Simulation summary

InCl3 adsorbed on bare Si(100), with buckled dimers (p(2×2)), coverage 0.85 per nm², intact
functional: r2SCAN+rVV10
remark: partly dissociated, with a bond stretched by over 18%; at best metastable, as a reacted form is lower in r2SCAN+rVV10
shortest bond length between an In atom of the adsorbate and an Si atom of the surface: 2.79 Å
shortest bond length between an Cl atom of the adsorbate and an Si atom of the surface: 2.14 Å
largest Δr(In–Cl) upon adsorption: 0.597 Å